Formula; Space group; Case; Functional; Remark; Result
MgSO4; I-4, tetragonal; vanadium-on-S substitution, 1/4 substitution; DFT-PBEsol; -; "power reflection coefficient at 589 nm 6.169 %; refractive index at a wavelength of 589 nm 1.639; extinction coefficient at 589 nm 0.150; refractive index at a wavelength of 193 nm 1.573; extinction coefficient at 193 nm 0.080"
Ta-Os-Ru compound Ta6OsRu; P4/mmm, tetragonal; -; DFT-PBEsol; -; "power reflection coefficient at 589 nm 54.44 %; refractive index at a wavelength of 589 nm 3.209; refractive index at a wavelength of 193 nm 1.515"
SiC; P3m1, trigonal; Be-on-Si substitution (Be_Si) (site 1 of 5), doped with 5% beryllium; rMS-RPBEl; -; "power reflection coefficient at 589 nm 14.03 %; refractive index at a wavelength of 589 nm 2.187; extinction coefficient at 589 nm 0.136; refractive index at a wavelength of 193 nm 3.774; extinction coefficient at 193 nm 1.419"
Co-Ag-Ti compound CoAg3Ti4; C222, orthorhombic; -; DFT-PBEsol; -; "power reflection coefficient at 589 nm 58.06 %; refractive index at a wavelength of 589 nm 3.162; extinction coefficient at 589 nm 3.582; refractive index at a wavelength of 193 nm 1.400; extinction coefficient at 193 nm 2.083"
Zr-Cu-Au-In compound Zr4Cu3AuIn4; P-43m, cubic; -; DFT-r2SCAN; -; "power reflection coefficient at 589 nm 49.70 %; refractive index at a wavelength of 589 nm 4.072; extinction coefficient at 589 nm 2.580; refractive index at a wavelength of 193 nm 1.412; extinction coefficient at 193 nm 2.376"
osmium aluminum indium oxide (Os2AlInO8); P-1, triclinic; -; DFT-r2SCAN; -; "power reflection coefficient at 589 nm 18.48 %; refractive index at a wavelength of 589 nm 2.223; extinction coefficient at 589 nm 0.721; refractive index at a wavelength of 193 nm 2.250; extinction coefficient at 193 nm 0.880"
corundum-type V2O3; -; -; DFT-PBEsol; doubtful; "power reflection coefficient at 589 nm 51.01 %; refractive index at a wavelength of 589 nm 2.224; extinction coefficient at 589 nm 2.787; refractive index at a wavelength of 193 nm 2.357; extinction coefficient at 193 nm 1.097"
nickel zinc mercury germanide (Ni8Zn5HgGe2); Cmmm, orthorhombic; -; DFT-PBEsol; -; "power reflection coefficient at 589 nm 51.10 %; refractive index at a wavelength of 589 nm 2.154; extinction coefficient at 589 nm 2.769; refractive index at a wavelength of 193 nm 1.377; extinction coefficient at 193 nm 2.287"